Simulation summary

According to HSE06, NbRuFeIn [F-43m] (+3% biaxial strain in the (001) plane) (remark: doubtful) has a computed band-gap energy of 0.87 eV.
At the r2SCAN level, TaW4Cr4 [I4/mmm] (+2% biaxial strain in the (001) plane, other dimensions held) shows a density of electronic states g(E) within roughly 0.2 eV on either side of the Fermi level of 0.496 states/eV per atom and a mean in-plane stress (negative in compression) of 12.03 GPa.
According to LDA, ZrGeSi4N8 [I-4] has a computed min. direct gap of 2.548 eV.
According to r2SCAN, MgY2Cu2 [P4/mbm] has a density of electronic states g(E) within roughly 0.2 eV on either side of the Fermi level of 1.000 states/eV per atom.
At the r²SCAN+rVV10 level, CI2Se4 [Pna2_1] (at 2 GPa) shows a harmonic mean of the directional hole effective masses of 1.585 m_0.
At the HSE06 level, CsSbTe2 [R3m] shows an a-axis length of 4.511 Å, a cell parameter along the c axis of 26.80 Å, a theoretical density of 5.377 g/cm³, a mean nearest-neighbour (NN) spacing of 3.272 Å, a minimum first-shell coordination distance d_min of Te of 3.092 Å and a maximum distance from Te to its first-shell neighbors of 3.095 Å.
According to PET-OMat-S (machine-learned potential), MgV2O5 [Cmcm] (-1.2% uniaxial strain along [001]) has a volume per atom of 13.2 Å3/atom.
At the AM05 level, ScNi2 [Fd-3m] (at 2.5 GPa) shows a density of electronic states g(E) within roughly 0.2 eV on either side of the Fermi level of 0.691 states/eV per atom.
At the HSE06 level, barium nickel trioxide (BaNiO3) [P6_3mc] (+1% biaxial strain in the (10-10) plane) shows a computed min. direct gap of 3.144 eV.
According to r2SCAN, Gd3Te2F4 [I4/mmm] (remark: doubtful: the run may have ended in a false, metastable or unconverged electronic or spin state) has a net spin moment of 2.29 μB per atom.
According to HSE06, rhombohedral elemental bismuth [R-3m] (+2% biaxial strain in the (10-10) plane) has a density of electronic states g(E) within roughly 0.2 eV on either side of the Fermi level of 0.055 states/eV per atom.
According to r²SCAN+D3(BJ)-ATM, C6H18BGaO [P2_1/c] (at 2 GPa) has a harmonic mean of the directional hole effective masses of 3.578 m_0.
According to HSEsol, Ir3Co4Ru [Cm] has a density of electronic states g(E) within roughly 0.2 eV on either side of the Fermi level of 0.514 states/eV per atom, a spin polarization around the Fermi energy of 9.30 % and a maximum atom-resolved spin moment of 2.215 μ_B.
At the r2SCAN level, Ga2Sb2Se3Te3 [Imm2] shows an E_form of -0.08 eV/atom.
According to PBEsol, FeAlGe [Pnma] has a Poisson's ratio (Hill) of 0.272, a polycrystalline longitudinal sound velocity of 6.271 km s⁻¹, a speed of sound (shear waves, polycrystal) of 3.511 km s⁻¹ and a ΘD (elastic) of 495.8 K.
At the PET-OMAD-S (machine-learned potential) level, V5B6 [Cmmm] (-1.2% biaxial strain in the (001) plane) shows an elastic strain energy of 4.787 meV/atom and a mean in-plane stress (negative in compression) of -7.276 GPa.
At the HSE06 level, Mo2Co3Pt2Ni [I-4m2] shows a net spin moment of 0.60 μB per atom.
According to MS-B86bl, Al6MoO12 [R-3] (remark: doubtful) has a conduction-band effective mass of 6.38 m_0.
At the rVV10 level, S7O6F30 [R-3] shows an incompressibility of 12 GPa.
At the MACE-MPA-0 (machine-learned potential) level, Mg6Zr3Sc5 [Amm2] (Amm2 order with 25% unlike pairs) shows an energy difference ΔE with respect to the Amm2 arrangement having 62% dissimilar-atom pairs of 3.960 meV/atom.
According to LDA, Co3Cu3Al2 [Amm2] has a density of electronic states g(E) within roughly 0.2 eV on either side of the Fermi level of 0.931 states/eV per atom, a spin polarization around the Fermi energy of -50.11 % and a maximum atom-resolved spin moment of 0.889 μ_B.
At the LDA level, tetrabromomethane (CBr4) [Fdd2] (remark: doubtful: it includes the strain energy of another functional's geometry) shows an E_form of -0.05 eV/atom.
At the r2SCAN level, Fe2Co2Al3Si [P4/mmm] (+2% uniaxial strain along [001]) shows a computed band-gap energy of 0.00 eV.
According to PBEsol, Sc4IrNi2Zn [R-3m] (-1% uniaxial strain along [1-100]) has a volume per atom of 16.2 Å3/atom.